DFT results

GAM run on trigonal AgCu₄Al₃ in P3m1, #156, substitutional Au on the Cu site (Au_Cu) (next to 6 Al and 6 Cu), 6.25% Au finished: electronic density of states near the Fermi level (within about 0.4 eV) = 0.285 states/eV per atom
DFT (LDA) run on hcp Ag in P6₃/mmc, #194, Li at a substitutional site (Li_Ag), 4.17% Li (remark: doubtful) finished: electronic density of states near the Fermi level (within about 0.4 eV) = 0.245 states/eV per atom